[r²SCAN] Hf3Co4Ge2Si2 [C2/m]: cell parameter a = 7.483 Å, unit-cell parameter b = 12.72 Å, c = 3.742 Å
[HSE] Ca2PtAu(110) slab [P2_1/m], 10.2 Å thick layer: work function φ = 3.82 eV